Simulation summary

According to DFT (PBE), an ordered Mg0.2Zn0.8S(11-20) slab (space group No. 160) (5.8 Å thin film) has an electron affinity (EA) of 3.45 eV.